Crystal & Space group & Functional & Cohesion energy [eV/atom] \\
\hline
LaTi$_{2}$Al$_{20}$ & Fd-3m & r2SCAN & 3.96 \\